{"formula": "step Ti(CH3)Cl3* + SiCl3* → Ti(CH3)Cl2* + SiCl4* on the Si/Ti-terminated (131) facet of C54-TiSi2 (axes a < b < c)", "xc": "optB88-vdW//rev-vdW-DF2", "remark": "this method puts whole depositions too far uphill", "surface reaction energy ΔE, each adsorbate in its own cell [eV]": 1.55}
{"formula": "ordered Mg0.25Zn0.75Se", "sg": "P-43m", "case": "Pd on the Mg site (PdMg), ordered alloy", "xc": "r2SCAN meta-GGA", "remark": "the spin is unsure", "no. of unpaired electrons for defect charge 0": 2, "no. of unpaired electrons for defect charge -1": 1, "local magnetic moment on the Pd atom in charge state 0, within its PAW sphere [Bohr magnetons]": 0.93, "local magnetic moment on the Pd atom in charge state -1, within its PAW sphere [Bohr magnetons]": 0.60}
{"formula": "gas-phase ligand-exchange reaction IrF6 + In(CH3)3 → Ir(CH3)F5 + In(CH3)2F", "xc": "ωB97X-D3(BJ)", "reacting Ir-F bond length in reactant 1 [Å]": 1.83, "Mayer bond order of the first reactant's reacting iridium–fluorine bond": 0.96, "Ir partial charge in the first reactant (Hirshfeld scheme) [e]": 0.87, "d(In–C) of the reacting bond in the second reactant [Å]": 2.15, "Mayer bond index for the In-C bond that reacts in the second reactant": 1.03, "Hirshfeld charge at the In center of the second reactant [e]": 0.60}
{"formula": "individual gallium adatom on the surface of monolayer 1T-SnS2", "xc": "transition-state theory on HSE06//r²SCAN+rVV10 with r²SCAN+rVV10's prefactor", "remark": "the same calculation in r2SCAN+rVV10 missed its lab check on barriers; the program warned about an electronic state; may depend on the cell and k-mesh; only a scale, as the barrier is under 3 kT", "single-path hopping rate in the most favorable direction at 250 °C [s⁻¹]": 1.1e+11, "single-path hopping rate in the most favorable direction at 400 °C [s⁻¹]": 2e+11}
{"formula": "monoclinic HfO2", "case": "Ag at an interstitial site (Ag_i), charge 0, spin 1/2, about C1 symmetry, nucleus: Ag with 3 O at 2.13 to 2.32 Å and 4 Hf at 2.57 to 2.83 Å, part of the defect and with the most spin", "xc": "HSE06 hybrid DFT", "remark": "this charge is never the stable one", "∫(ρ↑ − ρ↓) dV over the atom's Voronoi cell [electrons]": 0.222, "integrated s spin density inside the atomic PAW sphere [electrons]": 0.073, "N_p↑ − N_p↓ in the atom's PAW sphere [electrons]": 0.016, "integrated d spin density inside the atomic PAW sphere [electrons]": -0.010, "f-orbital spin population in the atom's PAW sphere [electrons]": 0.001}
{"formula": "gaseous MoCl5(hmds)", "case": "name: (bis(trimethylsilyl)amido)pentachloromolybdenum", "xc": "B2GP-PLYP-D3(BJ)//ωB97X-D3(BJ)", "remark": "not checked against measurements; the ion is at best metastable", "adiabatic IP (cation undergoes rearrangement) [eV]": 8.21}
{"formula": "amorphous indium gallium oxide with an atomic In:Ga ratio of 2:1", "case": "In atom (bonded to 5 O; 3.17 Å from the defect) at an O vacancy (charge 0; the missing O was bonded to 2 In and 1 Ga; nearest metals Ga at 1.5 Å, In at 1.9 Å, In at 2.4 Å, In at 3.2 Å and Ga at 3.3 Å)", "xc": "LAK on r²SCAN geometries", "remark": "such values missed their lab check, which had only other elements; a learned potential made the glass", "¹¹⁵In nuclear quadrupole coupling constant (C_Q) [MHz]": 182}
{"formula": "CH3N adsorbed on Al-terminated D023-ZrAl3(110)", "xc": "rev-vdW-DF2", "net adsorbate charge (Bader partitioning of the electron density) [e]": -1.56, "work function change upon adsorption at one adsorbate per 1.47 nm² [eV]": -0.11, "highest unscaled harmonic adsorbate frequency ω_max [cm^-1]": 2932}